{"formula": "amorphous InGaZnO4 quenched at 3 K/ps", "case": "O atom (bonded to 3 Ga; 2.98 Å from the defect) at an O vacancy (charge 0; the missing O was bonded to 1 In and 2 Ga; nearest metals Ga at 1.5 Å, Ga at 1.7 Å, In at 2.4 Å, In at 3.2 Å and Ga at 3.6 Å)", "xc": "r²SCAN", "remark": "not checked against measurements; a learned potential made the glass; with the core hole its sign may differ", "initial-state O 1s binding-energy shift (relative to its element's mean in the defect-free film) [eV]": 0.58, "initial-state O 1s binding-energy shift (relative to the same atom without the defect) [eV]": -0.24}